Calculated properties

compound, space group, case, method, remark, result
trigonal ordered AlSb0.5As0.5, "P-3m1, no. 164", 2/2 superlattice, PET-OMAD-S (machine-learned potential), -, average volume per atom 20 Å3/atom
tetragonal ordered HfTa0.5Nb0.5Cr4, "P-4m2, no. 115", 1/1 superlattice, r2SCAN, -, average volume per atom 14 Å3/atom
rhombohedral Ga2ZnCuHf4, "R-3m, no. 166", -, SevenNet-0 (machine-learned potential), -, single-crystal elastic constant C44 8.27 GPa; highest Γ-point phonon frequency of the simulation cell 141.4 cm-1; Hill-averaged Poisson ratio 0.465; longitudinal sound velocity v_l (polycrystalline) 3.437 km/s; S-wave velocity of the polycrystalline material 0.882 km/s; Debye temperature from elastic constants 114.8 K
orthorhombic ordered Hf2CrZn0.5Cd0.5, "Pmmm, no. 47", 2/2 superlattice, TM, doubtful: it includes the strain energy of another functional's geometry, enthalpy of formation 0.0 eV atom⁻¹
YCd3, Fm-3m, -, AM05, doubtful: it includes the strain energy of another functional's geometry, enthalpy of formation -0.3 eV atom⁻¹
rhombohedral Al2Ta3Zr3, "R32, no. 155", -, r2SCAN, -, enthalpy of formation -0.1 eV atom⁻¹
tetragonal MgCaCs2Sb2, "P-4m2, no. 115", -, r2SCAN, -, K_0 19 GPa
tetragonal ordered KZn0.5Cd0.5F3, "P4/mmm, no. 123", 1/1 superlattice, PBEsol+D3(BJ), doubtful: it includes the strain energy of another functional's geometry, enthalpy of formation -2.5 eV atom⁻¹
trigonal ordered HfSnSSe2.5Te0.5, "P3m1, no. 156", 4/4 superlattice, rev-vdW-DF2, -, enthalpy of formation -0.8 eV atom⁻¹
orthorhombic ordered Li0.5Na0.5TaSe3, "Amm2, no. 38", -, AM05, -, effective mass of electrons 0.78 m0
tetragonal Ga2ZnCo4Fe, "P4/mmm, no. 123", -, SevenNet-l3i5 (machine-learned potential), -, K_0 178 GPa
1T-niobium diselenide, "P-3m1, no. 164", -, rev-vdW-DF2, -, DOS within ~0.4 eV of E_F 0.534 states/eV per atom